| Crystal | System | Functional | Remark | Result |
|---|---|---|---|---|
| oxygen interstitial close to the amorphous HfO2/amorphous InGa3Zn2O8 interface | depth 0.3 Å in amorphous InGa3Zn2O8 measured from interface 1, bonds to 1 O and 2 Zn in the +1 charge state and to 2 Hf and 2 Zn in the -2 state | HSE | one site in one model; a metastable level; includes a wider rearrangement of the stack; this method missed its lab check | transition level above valence band of amorphous InGa3Zn2O8 (-1/-2) 1.53 eV; transition level below conduction band of amorphous InGa3Zn2O8 (-1/-2) 1.33 eV; transition level above valence band of amorphous HfO2 (-1/-2) 0.98 eV; transition level below conduction band of amorphous HfO2 (-1/-2) 4.57 eV |
| nitrogen on the oxygen site near the interface of a-Al2O3 on a-InGa3Zn2O8 | a-Al2O3 side, 1.2 Å from interface 1, local coordination 2 Al + 1 Ga | HSE | one site in one model; a metastable level; includes a wider rearrangement of the stack; not converged with the cell's size; an unsure charge correction; this method missed its lab check | transition level above valence band of amorphous InGa3Zn2O8 (+4/+3) 1.89 eV; transition level below conduction band of amorphous InGa3Zn2O8 (+4/+3) 0.97 eV; transition level above valence band of amorphous Al2O3 (+4/+3) 1.61 eV; transition level below conduction band of amorphous Al2O3 (+4/+3) 3.83 eV |